Computed values

With transition-state theory on rev-vdW-DF2//r2SCAN+rVV10, we obtain for the reaction [C2H3O2]* + Ru(dmbd)(CO)3 → [C2H3O2]Ru(dmbd)(CO)2* + CO (Ru(dmbd)(CO)3 = tricarbonyl(2,3-dimethylbutadiene)ruthenium) at a full inhibitor layer of acetic acid (bound by AcOH + OH* → C2H3O2* + H2O; 0.7 per nm²) on SiOCH model surface of methylated a-SiO2 (2.8 Si-CH3/nm², 1.4 OH/nm²) (lateral cell area 1.45 nm², under 10 Pa of gas) (remark: not checked against measurements; from a constrained structure, not a true saddle; one patch of a glass that a learned potential made; the slab may have a lower form; with estimated vibrations) a log10 of the forward rate constant from the adsorbed state (s⁻¹) at 250 °C of -5.6. With LAK on r2SCAN geometries, we obtain for a Zn atom (bonded to 4 O; 2.88 Å from the defect) at interstitial H (charge +1; as a hydroxyl; nearest metals Zn at 2.2 Å, Zn at 2.4 Å, Zn at 2.5 Å, Ga at 2.7 Å and Zn at 2.9 Å) in a-Ga-Zn-O (cation ratio Ga:Zn = 2:1) (remark: such values missed their lab check; a learned potential made the glass; the sign means little, as η is near 1) a QCC C_Q for Zn-67 of 13.2 MHz. With PBEsol on HSE06 geometries, we obtain for W on Ga's site with added H (charge +3; spin moment 1 μB; 2.7 Å into the amorphous InGa3Zn2O8 from the interface; nearest its centre are H at 1.6 Å, W at 1.6 Å and O at 2.0 Å) in a stack of amorphous Al2O3 on amorphous InGa3Zn2O8 (remark: atoms' shifts narrowly missed their lab check; one small model of the interface; includes a wider rearrangement of the stack; a lower structure may be missing) a defect-induced initial-state ΔEB(Zn 2p) for one atom at a distance of 4.0 Å from the defect center of 0.44 eV, an initial-state O 1s core-electron binding energy shift (ΔCEBE) induced by the defect on one atom lying 4.5 Å from its centre, the lower in value of 2 classes at that radius of 0.29 eV, an initial-state O 1s BE shift due to the defect for the atom with the higher of 2 distinct values 4.5 Å from its center of 0.49 eV and a defect-induced initial-state ΔEB(Zn 2p) for one atom at a distance of 4.6 Å from the defect center of 0.54 eV. With transition-state theory with Eckart tunneling on r2SCAN-D4//ωB97X-D3(BJ), we obtain for the gas-phase abstraction Ru(EtCp)(dmpd) + OH → Ru(CH3C(CH2)CHC(CH2)CH2)(EtCp) + H2O (dmpd: 2,4-dimethylpentadienyl) (remark: not checked against measurements; part of the path wasn't followed, so the barrier may be higher; overstated, as the saddle lies below the reactants) a log10 of the high-pressure-limit rate constant (cm³ molecule⁻¹ s⁻¹) at 100 °C of -9.3, a log10 of the high-pressure-limit rate constant (cm³ molecule⁻¹ s⁻¹) at 200 °C of -9.7, a log10 of the high-pressure-limit rate constant (cm³ molecule⁻¹ s⁻¹) at 300 °C of -10.2 and a log10 of the high-pressure-limit rate constant (cm³ molecule⁻¹ s⁻¹) at 400 °C of -10.6. With DD-PBE0, we obtain for an interstitial N2 molecule in a-InGaZnO of composition In:Ga:Zn = 3:1:2 (at the edge of a void, where it stays intact as N2 at net charge 0, one N attached to In at 2.56 Å and the other with no metal neighbor, electron chemical potential at the CBM, N2 gas reservoir) (remark: a learned potential made the glass; not checked against measurements; without dispersion; one site in one model) a formation energy of the defect in the 0 charge state of 1.47 eV. Calculations on a surface Co atom (bonded to H and 9 Co; level with the adsorbate-free surface's top heavy atom; one of 3 alike) beside reacted HCl (split into Cl (on Co) and H (on Co)) on adsorbate-free Co(0001) (coverage = 1.19/nm2) with r2SCAN ΔSCF on r2SCAN+rVV10 geometries (remark: other products may be lower; about the mean of a spin-split line) yield a Co 2p3/2 chemical shift referenced to the substrate's own Co 2p3/2 line of -0.08 eV, a Co 2p3/2 initial-state shift vs. the substrate line of -0.11 eV and a core-hole screening contribution to the Co 2p3/2 BE shift relative to the substrate signal of 0.03 eV. With a collision-limit estimate on CCSD(T)//PBE0-D3(BJ), we obtain for the gas-phase reaction TaCl(OH)4 → TaCl(OH)3 + OH (remark: not checked against measurements) a log10 of the upper-bound first-order rate constant (s⁻¹) in the high-pressure limit at 200 °C of -32.6, a log10 of the upper-bound first-order rate constant (s⁻¹) in the high-pressure limit at 300 °C of -23.5 and a log10 of the upper-bound first-order rate constant (s⁻¹) in the high-pressure limit at 400 °C of -17.1. Calculations on freestanding monolayer h-BN with P substituted at the B site with dielectric-dependent range-separated hybrid r2SCAN (remark: the conduction band edge is a weakly bound state; such values missed their lab check) yield a transition level ε(+1/0) measured down from the CBM of 5.89 eV. With DFT-PBEsol, we obtain for a 5-atom Pt cluster on bare wurtzite ZnO(10-10) (lowest form found, unreacted with the surface) (remark: the same calculation in r2SCAN+rVV10 missed its lab check; rests on an intact structure that is metastable against reacting with the surface) an E_(N−1) + E1 − EN (adsorbed clusters and isolated adatom) of 2.26 eV and a dissociation energy into adsorbed 3-atom and 2-atom clusters of 2.82 eV. With r2SCAN+rVV10, we obtain for aniline adsorbed on bare Mo(110) (1.12 nm² cell) a Δμz of the cell on adsorption, with z along the outward normal and positive meaning positive end outward of 0.70 e Å, a change in work function upon adsorption of -1.18 eV, a ΔZPE for adsorption of -0.07 eV and an entropy of adsorption in the harmonic approximation at 250 °C and 1 bar of -211 J/(mol K). With harmonic transition-state theory on optB88-vdW//rev-vdW-DF2, we obtain for SiCl3CH3* dissociation to SiCl2CH3* + Cl* over the hexagonal MoSi2(10-11) surface with Si termination (remark: the same calculation in rev-vdW-DF2 missed its lab check on barriers) a log10 of the forward rate coefficient in s⁻¹ at 200 °C of 2.2, a log10 of the forward rate coefficient in s⁻¹ at 300 °C of 4.0, a log10 of the forward rate coefficient in s⁻¹ at 400 °C of 5.2, a common logarithm of the rate constant of the back reaction in s⁻¹ per site, at 300 °C and unit coverages of -0.9 and a log10 of the reaction probability per incident gas molecule at 300 °C of -7.4. With optB88-vdW//r2SCAN+rVV10, we obtain for the reaction Hf(MeCp)2Me(OMe) → Hf(MeCp)2(OMe)* + Me* (Hf(MeCp)2Me(OMe) = methoxo(methyl)bis(methylcyclopentadienyl)hafnium) at a full inhibitor layer of aniline (bound by aniline → C6H6N* + ½ H2; 5.4 per nm²), less one molecule per cell, on clean copper (111) surface (surface cell area 1.48 nm²) (remark: not checked against measurements; a lower path may exist; a surface atom is drawn up, over an unknown barrier; from a constrained structure, not a true saddle) an apparent barrier (transition state vs. separated reactants) of 1.48 eV, a ΔE‡ (from the adsorbed state) of 2.32 eV and an ETS(inhibited) − ETS(uninhibited), each at its best site of 1.88 eV.